Calculated properties

At the DFT (r2SCAN) level, C_O near the a-Al2O3/a-InGa3Zn2O8 interface (1.8 Å into the a-InGa3Zn2O8 from interface 1) (remark: one site in one model; shallow levels aren't counted; includes a wider rearrangement of the stack; its depth differs with its charge) shows a most stable charge state over the full E_F range of the a-InGa3Zn2O8 bandgap of 6 e.

At the hybrid DFT (HSE06) level, Hf_Ga near the a-HfO2/a-InGa3Zn2O8 interface (site in the amorphous InGa3Zn2O8 film, 2.8 Å off interface 1, CN = 4 (O)) (remark: one site in one model; shallow levels aren't counted; includes a wider rearrangement of the stack) shows a most stable charge state over the full E_F range of the a-InGa3Zn2O8 bandgap of 1 e.